First-principles data

Calculations on Zn₂CdHgS₄ (space group No. 111) with PBEsol0 (remark: doubtful: it includes the strain energy of another functional's geometry) yield an enthalpy of mixing ΔH_mix from the P4̄3m end members CdHg₃S₄ and Zn₃CdS₄ of 4.518 meV per atom.